Computed values

We ran harmonic transition-state theory on r2SCAN+rVV10//rev-vdW-DF2 on the reaction Hf(N(CH3)2)2(NH2)* → Hf(N(CH3)2)(NH2)* + N(CH3)2* on Hf/N-terminated HfN(100) (remark: the same calculation in rev-vdW-DF2 missed its lab check on barriers; the program warned about an electronic state) and found that its lg(k_fwd/s⁻¹) at 200 °C is 3.8, its lg(k_fwd/s⁻¹) at 300 °C is 5.5, its lg(k_fwd/s⁻¹) at 400 °C is 6.6 and its log10 of the reverse reaction rate per site in s⁻¹ at unit coverages and 300 °C is 5.0.

When the reaction ScHI2* + H* → ScI2* + H2* on the Al/Sc-terminated Al3Sc(111) surface is calculated with harmonic transition-state theory on rev-vdW-DF2 (remark: this method missed its lab check on barriers; the saddle is only one stage's, and another may be higher; DFT didn't follow the whole path), the log10 of the site-normalized forward rate constant in s⁻¹ at unit coverages, 200 °C is 5.1, the log10 of the site-normalized forward rate constant in s⁻¹ at unit coverages, 300 °C is 6.5, the log10 of the site-normalized forward rate constant in s⁻¹ at unit coverages, 400 °C is 7.5 and the log10 of the reverse reaction rate per site in s⁻¹ at unit coverages and 300 °C is 10.7.

When the reaction CH3CH(C)NCHC* + O* → CH3C(C)NCHC* + OH* on the Ni(111) surface is calculated with harmonic transition-state theory on r2SCAN+rVV10//rev-vdW-DF2 (remark: the same calculation in rev-vdW-DF2 missed its lab check on barriers), the log10 of the site-normalized forward rate constant in s⁻¹ at unit coverages, 200 °C is 6.2, the log10 of the site-normalized forward rate constant in s⁻¹ at unit coverages, 300 °C is 7.4, the log10 of the site-normalized forward rate constant in s⁻¹ at unit coverages, 400 °C is 8.3 and the log10 of the reverse reaction rate per site in s⁻¹ at unit coverages and 300 °C is 1.5.

When the reaction SiH2N(C(CH3)(NCH3))(CH3)* → SiHN(C(CH3)(NCH3))(CH3)* + H* on Cu(111) is calculated with harmonic transition-state theory on rev-vdW-DF2 (remark: this method missed its lab check on barriers), the lg(k_fwd/s⁻¹) at 200 °C is 8.2, the lg(k_fwd/s⁻¹) at 300 °C is 9.1, the lg(k_fwd/s⁻¹) at 400 °C is 9.7 and the log10 of the reverse reaction rate per site in s⁻¹ at unit coverages and 300 °C is 11.1.

When the reaction CH3CN* → CH3C* + N* on Al/Ni-terminated NiAl(110) is calculated with harmonic transition-state theory on rev-vdW-DF2 (remark: this method missed its lab check on barriers), the lg(k_fwd/s⁻¹) at 200 °C is -3.3, the lg(k_fwd/s⁻¹) at 300 °C is -0.5, the lg(k_fwd/s⁻¹) at 400 °C is 1.4, the log10 of the reverse reaction rate per site in s⁻¹ at unit coverages and 300 °C is 1.0 and the log10 of the probability of reaction per surface impingement from the gas at 300 °C is -7.9.

We ran harmonic transition-state theory on RPBE//rev-vdW-DF2 on the reaction Ru(acac)3* → Ru(CH3C(O)CHC(CH2)O)(acac)2* + H* on Ru(0001) precovered with 0.6 acac per nm² (1.59 nm² cell, acac: acetylacetonate) (remark: may be too fast, as any rise to the separated fragments isn't counted; the reactant is unbound in this method, so this means little) and found that its lg(k_fwd/s⁻¹) at 200 °C is 12.0, its lg(k_fwd/s⁻¹) at 300 °C is 12.2 and its lg(k_fwd/s⁻¹) at 400 °C is 12.3.

We ran harmonic transition-state theory on r2SCAN+rVV10//rev-vdW-DF2 on the elementary step W(OH)* + * → W* + OH* on W(110) (remark: the same calculation in rev-vdW-DF2 missed its lab check on barriers) and found that its lg(k_fwd/s⁻¹) at 200 °C is 1.7, its lg(k_fwd/s⁻¹) at 300 °C is 3.5, its lg(k_fwd/s⁻¹) at 400 °C is 4.7 and its log10 of the reverse reaction rate per site in s⁻¹ at unit coverages and 300 °C is 5.6.

We ran harmonic transition-state theory on optB88-vdW//rev-vdW-DF2 on the dissociation of Ta(CH3CH(CH2)CH3)(CH3)3Cl* into Ta(CH3C(CH2)CH3)(CH3)3Cl* and H* on Al-terminated Al3Ta(110) (remark: the same calculation in rev-vdW-DF2 missed its lab check on barriers; further bonds break past the saddle) and found that its lg(k_fwd/s⁻¹) at 200 °C is 3.2, its lg(k_fwd/s⁻¹) at 300 °C is 5.0, its lg(k_fwd/s⁻¹) at 400 °C is 6.3 and its log10 of the reverse reaction rate per site in s⁻¹ at unit coverages and 300 °C is 9.7.

We ran harmonic transition-state theory on r2SCAN+rVV10//rev-vdW-DF2 on the reaction CH3C(CH3)N* → CH3C(CH2)N* + H* on Si-terminated NiSi2(111) (remark: the same calculation in rev-vdW-DF2 missed its lab check on barriers) and found that its lg(k_fwd/s⁻¹) at 200 °C is 0.2, its lg(k_fwd/s⁻¹) at 300 °C is 2.2, its lg(k_fwd/s⁻¹) at 400 °C is 3.6 and its log10 of the reverse reaction rate per site in s⁻¹ at unit coverages and 300 °C is 2.0.

We ran harmonic transition-state theory on r2SCAN+rVV10//rev-vdW-DF2 on the surface reaction SiN(ads) → N(ads) + Si(ads) on Rh(111) (remark: the same calculation in rev-vdW-DF2 missed its lab check on barriers; the slab's lower magnetic state isn't used) and found that its lg(k_fwd/s⁻¹) at 200 °C is 9.0, its lg(k_fwd/s⁻¹) at 300 °C is 9.6, its lg(k_fwd/s⁻¹) at 400 °C is 10.1 and its log10 of the reverse reaction rate per site in s⁻¹ at unit coverages and 300 °C is 4.3.

When the reaction Mo(cyclo[CCHCHCHCHCH])* → Mo* + cyclo[CCHCHCHCHCH]* on Mo(321) precovered with 7.2 C per nm² (1.11 nm² cell) is calculated with harmonic transition-state theory on rev-vdW-DF2 (remark: this method missed its lab check on clean surfaces' barriers; the surface itself rearranges; the layer rearranges into a higher form than its reference, and a lower one may exist; the barrier may be far too high, as the path may not begin at the reactant's lowest pose), the lg(k_fwd/s⁻¹) at 200 °C is -3.2, the lg(k_fwd/s⁻¹) at 300 °C is -0.2, the lg(k_fwd/s⁻¹) at 400 °C is 1.9 and the log10 of the reverse reaction rate per site in s⁻¹ at unit coverages and 300 °C is -1.7.

When C2H6* → 2 CH3* on Ir(111) is calculated with harmonic transition-state theory on r2SCAN+rVV10//rev-vdW-DF2 (remark: the same calculation in rev-vdW-DF2 missed its lab check on barriers; only an estimate, as no saddle converged), the lg(k_fwd/s⁻¹) at 200 °C is -6.9, the lg(k_fwd/s⁻¹) at 300 °C is -3.9, the lg(k_fwd/s⁻¹) at 400 °C is -1.8, the log10 of the reverse reaction rate per site in s⁻¹ at unit coverages and 300 °C is -4.9 and the log10 of the probability of reaction per surface impingement from the gas at 300 °C is -15.0.

When the reaction CHCCH* → CHC* + CH* on Si-terminated PtSi(011) (axes b < a < c) is calculated with harmonic transition-state theory on r2SCAN+rVV10//rev-vdW-DF2 (remark: the same calculation in rev-vdW-DF2 missed its lab check on barriers), the lg(k_fwd/s⁻¹) at 200 °C is -18.2, the lg(k_fwd/s⁻¹) at 300 °C is -12.6 and the lg(k_fwd/s⁻¹) at 400 °C is -8.6.

We ran harmonic transition-state theory on optB88-vdW//rev-vdW-DF2 on the reaction Ta(CH3)2* + H* → Ta(CH3)* + CH4* on Si-terminated TaSi2(10-12) (remark: the same calculation in rev-vdW-DF2 missed its lab check on barriers) and found that its log10 of the site-normalized forward rate constant in s⁻¹ at unit coverages, 200 °C is 4.7, its log10 of the site-normalized forward rate constant in s⁻¹ at unit coverages, 300 °C is 6.2, its log10 of the site-normalized forward rate constant in s⁻¹ at unit coverages, 400 °C is 7.3 and its log10 of the reverse reaction rate per site in s⁻¹ at unit coverages and 300 °C is 0.4.

When the reaction NiCp2* → Ni(Cp)* + (Cp)* on Ni/Si-terminated NiSi(111) precovered with 1.9 (Cp) per nm² (1.54 nm² cell) is calculated with harmonic transition-state theory on optB88-vdW//rev-vdW-DF2 (remark: the same calculation in rev-vdW-DF2 missed its lab check on clean surfaces' barriers; DFT didn't follow the whole path; may be too fast, as any rise to the separated fragments isn't counted), the lg(k_fwd/s⁻¹) at 200 °C is -0.6, the lg(k_fwd/s⁻¹) at 300 °C is 1.7 and the lg(k_fwd/s⁻¹) at 400 °C is 3.4.

We ran harmonic transition-state theory on RPBE//rev-vdW-DF2 on dissociation of adsorbed CHOH into COH* and H* on Si-terminated Mo5Si3(110) and found that its lg(k_fwd/s⁻¹) at 200 °C is 12.0, its lg(k_fwd/s⁻¹) at 300 °C is 12.3, its lg(k_fwd/s⁻¹) at 400 °C is 12.6 and its log10 of the reverse reaction rate per site in s⁻¹ at unit coverages and 300 °C is 4.6.

We ran harmonic transition-state theory on r2SCAN+rVV10//rev-vdW-DF2 on the surface reaction SiHI2(ads) → SiI2(ads) + H(ads) on C49-TiSi2(021) with Si termination (lattice parameters a < c < b) (remark: the same calculation in rev-vdW-DF2 missed its lab check on barriers; the surface itself rearranges; a lower path, on which other bonds change too, may exist) and found that its lg(k_fwd/s⁻¹) at 200 °C is 7.5, its lg(k_fwd/s⁻¹) at 300 °C is 8.4 and its lg(k_fwd/s⁻¹) at 400 °C is 9.1.

We ran harmonic transition-state theory on r2SCAN+rVV10//rev-vdW-DF2 on the dissociation of adsorbed Ti(N(CH3)2)3 into adsorbed Ti(N(CH3)2)2 and N(CH3)2 on Al-terminated Al3Ti(110) (remark: the same calculation in rev-vdW-DF2 missed its lab check on barriers; the program warned about an electronic state) and found that its lg(k_fwd/s⁻¹) at 200 °C is 1.6, its lg(k_fwd/s⁻¹) at 300 °C is 3.5 and its lg(k_fwd/s⁻¹) at 400 °C is 4.8.

When SiHCH3(ads) → CH3(ads) + SiH(ads) on IrSi(011) with Si termination, axes b < a < c is calculated with harmonic transition-state theory on optB88-vdW//rev-vdW-DF2 (remark: the same calculation in rev-vdW-DF2 missed its lab check on barriers), the lg(k_fwd/s⁻¹) at 200 °C is 3.2, the lg(k_fwd/s⁻¹) at 300 °C is 4.8, the lg(k_fwd/s⁻¹) at 400 °C is 6.0 and the log10 of the reverse reaction rate per site in s⁻¹ at unit coverages and 300 °C is 5.2.

We ran harmonic transition-state theory on rev-vdW-DF2 on the reaction MoHCp2* → MoCp2* + H* on Mo/Si-terminated tetragonal MoSi2(110) (remark: this method missed its lab check on barriers) and found that its lg(k_fwd/s⁻¹) at 200 °C is 7.7, its lg(k_fwd/s⁻¹) at 300 °C is 8.7, its lg(k_fwd/s⁻¹) at 400 °C is 9.4 and its log10 of the reverse reaction rate per site in s⁻¹ at unit coverages and 300 °C is 8.3.

When decomposition of surface-bound CO to atomic C and O on the aluminum-terminated (100) facet of RuAl is calculated with harmonic transition-state theory on rev-vdW-DF2 (remark: this method missed its lab check on barriers), the lg(k_fwd/s⁻¹) at 200 °C is 4.5, the lg(k_fwd/s⁻¹) at 300 °C is 5.7, the lg(k_fwd/s⁻¹) at 400 °C is 6.5, the log10 of the reverse reaction rate per site in s⁻¹ at unit coverages and 300 °C is 2.5 and the log10 of the probability of reaction per surface impingement from the gas at 300 °C is -2.5.

We ran harmonic transition-state theory on r2SCAN+rVV10//rev-vdW-DF2 on *MoO(NH)Cl4 → *MoOCl4 + *NH on β-Mo2N(001) (Mo/N-terminated) (remark: the same calculation in rev-vdW-DF2 missed its lab check on barriers) and found that its lg(k_fwd/s⁻¹) at 200 °C is 7.8, its lg(k_fwd/s⁻¹) at 300 °C is 8.6, its lg(k_fwd/s⁻¹) at 400 °C is 9.2 and its log10 of the reverse reaction rate per site in s⁻¹ at unit coverages and 300 °C is -10.6.

We ran harmonic transition-state theory on rev-vdW-DF2 on the reaction Sc(acac)* → Sc(CH3C(O)CHC(CH2)O)* + H* on Sc/Si-terminated ScSi(010) (axes c < a < b) (acac: acetylacetonate) (remark: this method missed its lab check on barriers; the program warned about an electronic state; the barrier may be too low, as DFT didn't follow the whole path) and found that its lg(k_fwd/s⁻¹) at 200 °C is 5.5, its lg(k_fwd/s⁻¹) at 300 °C is 6.7, its lg(k_fwd/s⁻¹) at 400 °C is 7.6 and its log10 of the reverse reaction rate per site in s⁻¹ at unit coverages and 300 °C is 7.7.

When *C2H5 → *CH3 + *CH2 on the Si-terminated (112) facet of tetragonal-phase WSi2 is calculated with harmonic transition-state theory on optB88-vdW//rev-vdW-DF2 (remark: the same calculation in rev-vdW-DF2 missed its lab check on barriers), the lg(k_fwd/s⁻¹) at 200 °C is -13.8, the lg(k_fwd/s⁻¹) at 300 °C is -9.2 and the lg(k_fwd/s⁻¹) at 400 °C is -5.9.